{"formula": "Ga2Ni6Ho3", "sg": "#229", "xc": "r²SCAN", "elastic shear modulus [GPa]": 59.1, "elastic modulus [GPa]": 151, "Poisson's ratio (μ)": 0.28, "ρ_calc [g cm⁻³]": 9.64, "bulk modulus B [GPa]": 114, "universal anisotropy index (5G_V/G_R + K_V/K_R − 6)": 0.32}